Simulation summary

Compound; Space group; System; Functional; Result
tetragonal Bi2 Cu1 K1 O2 Se2; P-4m2, tetragonal; -; hybrid DFT (HSE06); volume 20.1 Å³/atom
trigonal Hg1 Pb1 Te4 Zn2; P3m1, trigonal; -; HSE12; electron effective mass 0.48 m_e
hexagonal Au4 Pt1 Sr1; P-6m2, hexagonal; -; TM; calculated band gap 0.00 eV
triclinic ordered MgTe0.25Se0.25S2.5; P-1, triclinic; under an applied pressure of 3 GPa; DFT (r2SCAN); density of states within about 0.4 eV of the Fermi level 0.187 states/eV per atom